First-principles data

1. the reaction SiH2F2* → SiH2F* + F* on Ir(211): RPBE//rev-vdW-DF2 (remark: not checked against measurements; a pose with a barely broken bond is lower) reaction energy E_rxn, non-interacting separate adsorbates 0.03 eV
2. Si₄O₅N₂ on (001)-oriented Si, O atom (bonded to 2 Si at 1.63 to 1.65 Å with an angle of 120°; 5.2 Å from the defect's centre; 1.9 Å into the Si from the interface) at interstitial H (charge 0; spin moment 1 μB; 0.4 Å into the Si from the interface) in a stack: r2SCAN ΔSCF on HSE06 geometries (remark: atoms' shifts narrowly missed their lab check; one small model of the interface; the mean of any spin-split line; includes this model's interface dipole) O 1s chemical shift from the average binding energy in the bulk-like region of the amorphous Si₄O₅N₂ in the absence of the defect -1.41 eV
3. gas-phase dissociation Mo(allyl)(CO)⁻ → Mo(CO) + allyl⁻: ωB97M-V//ωB97X-D3(BJ) (remark: not checked against measurements; a ground state's spin is unsure) E_diss at 0 K 3.26 eV
4. non-crystalline In–Ga–Zn oxide with [In]:[Ga]:[Zn] = 1:2:1, Ga atom (bonded to 4 O; 3.76 Å from the defect) at an O vacancy holding two H (charge 0; as two H on metals; the missing O was bonded to 3 In; nearest metals In at 2.1 Å, In at 2.1 Å, In at 2.1 Å, Ga at 3.2 Å and Zn at 3.7 Å): HSE06 on r2SCAN geometries (remark: such values missed their lab check; a learned potential made the glass; the sign means little, as η is near 1) C_Q (e²qQ/h) of ⁷¹Ga 14.7 MHz
5. reaction cyclo[C(CH2CH3)CH2CH2CHCH]* → EtCpH* + H* on Ru(10-15), EtCpH: 1-ethylcyclopentadiene: RPBE//rev-vdW-DF2 (remark: not checked against measurements) reaction energy E_rxn, non-interacting separate adsorbates -0.34 eV
6. amorphous HfO₂ surface bearing 6.7 OH groups per nm², full inhibitor layer of ethanol (bound by EtOH + OH* → C2H5O* + H2O), 1.19 nm² supercell, coverage of 5.9 molecules/nm²: ωB97M-V//r2SCAN+rVV10 (remark: r2SCAN+rVV10 missed its lab check on layers' densities and losses; one patch of a glass that a learned potential made) mean reaction energy, ΔE_rxn, per molecule -0.16 eV, ΔE for re-adding the most weakly bound molecule to the layer -0.01 eV
7. uncovered (110) face of molybdenum, F atom (bonded to 3 Mo of the surface; one of 3 alike) of reacted NF3 (split into N (on Mo) and 3 × F (on Mo)), at a coverage of 0.89/nm²: r2SCAN ΔSCF on r2SCAN+rVV10 geometries (remark: its lab check passed, but had no case like this; other products may be lower) F 1s core-electron binding energy (CEBE) from E_F on a scale anchored to one measured line 684.73 eV
8. Zr-substituted Pbca HfO₂ (antipolar orthorhombic), Zr/(all cations) = 25%, stress-free, Hf₂₄Zr₈O₆₄ SQS supercell, one configuration: LDA (remark: not checked against measurements) total energy difference with respect to the polar Pca2_1 polymorph -17.2 meV per formula unit
9. a-In-Ga-O (cation ratio In:Ga = 1:5), Ga atom (bonded to 6 O; 3.52 Å from the defect) at interstitial H (charge -1; as H on metal; nearest metals Ga at 1.6 Å, In at 2.5 Å, Ga at 3.0 Å, Ga at 3.2 Å and Ga at 3.5 Å): r2SCAN (remark: such values missed their lab check; a learned potential made the glass; usually not the lowest form at this charge) C_Q (e²qQ/h) of ⁷¹Ga -12.7 MHz, EFG asymmetry parameter η 0.80
10. non-crystalline In–Ga–Zn oxide with [In]:[Ga]:[Zn] = 5:1:3, O atom (neighbours In at 2.12 Å (which has 5 O), In at 2.13 Å (5 O), In at 2.17 Å (5 O); 2.41 Å from the defect) at an O vacancy (charge +1; the missing O was bonded to 3 In and 1 Zn; nearest metals Zn at 1.9 Å, In at 2.1 Å, In at 2.2 Å, In at 2.8 Å and Zn at 3.0 Å): r2SCAN (remark: not checked against measurements; a learned potential made the glass; it may ionize in a larger cell; this form is never the stable one in HSE06) Fermi contact coupling A_iso of ¹⁷O -63.1 MHz, smallest-magnitude principal component of the oxygen-17 hyperfine interaction -56.3 MHz, oxygen-17 principal hyperfine parameter A of intermediate magnitude -56.9 MHz, principal value of A(¹⁷O) with the largest magnitude -76.1 MHz
11. hydrogen interstitial defect in amorphous In-Ga-Zn oxide of metal composition In:Ga:Zn = 2:1:2, 161-atom model no. 4: DD-PBE0 + transition-state theory with r2SCAN prefactors (remark: a learned potential made the glass; the activation energy is too high, to judge by measurements; corrected for the glass's own relaxation) diffusion activation energy of the defect (charge state +1, 100–400 °C) 1.19 eV, base-10 logarithm of the diffusivity prefactor D_0 in cm²/s in the +1 charge state, 100–400 °C -1.6
12. B_P in free-standing monolayer phosphorene: HSE06 (remark: a charge is only barely stable; such values missed their lab check) ε(0/−1) − E_v 1.52 eV, E_c − ε(0/−1) 0.07 eV, defect level ε(0/-1) with respect to the vacuum level -3.94 eV
13. dissociation step Al(N(CH₃)₂)F_ads → Al(N(CH₃)₂)_ads + F_ads at the Al/Co-terminated (110) face of CoAl: harmonic transition-state theory on optB88-vdW//rev-vdW-DF2 (remark: the same calculation in rev-vdW-DF2 missed its lab check on barriers) 200 °C forward rate constant, log10(k/s⁻¹) 3.2, 300 °C forward rate constant, log10(k/s⁻¹) 5.1, 400 °C forward rate constant, log10(k/s⁻¹) 6.3, log10(k_rev/s⁻¹) at 300 °C, per site at unit coverages 11.8
14. (101) surface of α-cristobalite SiO₂ with 4.9 Q³ silanols/nm², band of the O-C stretch of CH3 bonded to O (mixed with the skeletal bend at Si bonded to C and three O; 2 modes per cell) at the reacting site after the step O-H* + SiPh(OMe)3 → O-SiPh(OMe)2* + MeOH, supercell cross-section 1.6 nm²: PBEsol (remark: not checked against measurements; the product may have lower forms; rough, from few k-points) infrared band strength per cell, summed over the two in-plane axes 430 km/mol
15. gas-phase bond fission of HfHF₃ yielding HfHF₂ + F: B2GP-PLYP-D3(BJ)//ωB97X-D3(BJ) (remark: not checked against measurements) ΔE_diss(0 K) 7.12 eV
16. C₂H₆ adsorbate on the Co/Si-terminated CoSi₂(110) facet: r2SCAN+rVV10//rev-vdW-DF2 (remark: the same calculation in rev-vdW-DF2 missed its lab check on binding energies) harmonic Gibbs free energy of adsorption at 10 Pa and 200 °C 0.66 eV, harmonic Gibbs free energy of adsorption at 10 Pa and 300 °C 0.85 eV, harmonic Gibbs free energy of adsorption at 10 Pa and 400 °C 1.04 eV